1. otherwise H-covered Si(001)-2×1, band of the antisymmetric C-H stretch of CH3 bonded to Si (2 modes per cell) at the reacting site after the step SiH3CH3(g) → SiH2CH3* + H* (at the two atoms of one dimer (bare Ge and bare Ge)), 2.4 nm² cell: r2SCAN+rVV10 (remark: not checked against measurements; this method's intensities are noisy on Si and Ge, and weak ones by twofold or more; the product may have lower forms) infrared band strength per cell for out-of-plane polarisation 1.4 km/mol
2. (0001)-oriented β-Si$_{3}$N$_{4}$ with 6.0 NH$_{2}$ and 6.0 NH surface species per nm², band of the antisymmetric Si-C stretch of CH3 bonded to Si (mixed with the rock of CH3 bonded to Si; skeletal bend at Si bonded to two C, Cl and N; one mode per cell) at the reacting site after the step N-H* + SiMe3Cl → N-SiMe2Cl* + CH4, 1.5 nm² cell: r2SCAN+rVV10 (remark: not checked against measurements; the product may have lower forms) infrared band strength per cell for out-of-plane polarisation 2.1 km/mol
3. (101)-oriented alpha-cristobalite SiO$_{2}$ with 4.9 Q3 Si-OH surface sites per nm², band of the Mo-O stretch of O bonded to Mo (one mode per cell) at the reacting site after the step O-H* + MoOCl4 → O-MoOCl3* + HCl, 1.6 nm² cell: rev-vdW-DF2 (remark: not checked against measurements; the product may have lower forms) infrared band strength per cell for out-of-plane polarisation 11 km/mol
4. adsorbate-free α-Al$_{2}$O$_{3}$(0001), band of the antisymmetric C-H stretch of CH3 bonded to N (one mode per cell) at the reacting site after the step SiMe3(NMe2) → SiMe3* + NMe2*, 1.4 nm² cell: rev-vdW-DF2 (remark: not checked against measurements; the product may have lower forms) infrared band strength per cell for out-of-plane polarisation 4.6 km/mol